Simulation summary

At the PBEsol ΔSCF on r2SCAN+rVV10 geometries level, a Ru atom (in CHO2Ru; bonded to 2 O, and to 2 O of the surface) of the adsorbed product of the step O-Ru(C5H5)* + HCOOH → O-Ru(O2CH)* + CpH (earlier: RuCp2 binds at O-H and loses Cp as CpH) on α-cristobalite SiO2(101) surface with 4.9 single silanol groups per nm² (coverage 0.61 × 10¹⁴ cm⁻²) (remark: its lab check passed, but had no case like this; its calibration, in a metal, may not carry over; the product may have lower forms; about the mean of a spin-split line; less sure for a transition metal in a compound) shows a binding energy Eb of the ruthenium 3d5/2 level with respect to the vacuum level of the surface without adsorbates (calibrated to one measured line) of 287.26 eV.
At the RPBE ΔSCF on r2SCAN+rVV10 geometries level, a surface Ru atom (bonded to 2 H and 9 Ru, and to S of the adsorbate; 0.1 Å above the adsorbate-free surface's top heavy atom; one of 2 alike) beside intact adsorbed SO2 on H_fcc/Ru(0001) at θ_H = 1 (coverage 0.99 × 10¹⁴ cm⁻²) (remark: a bond of the surface opens) shows a BE(Ru 3d5/2) relative to the Fermi edge with single-line experimental calibration of 279.82 eV and a Ru 3d5/2 core-level shift with respect to the substrate line of -0.18 eV.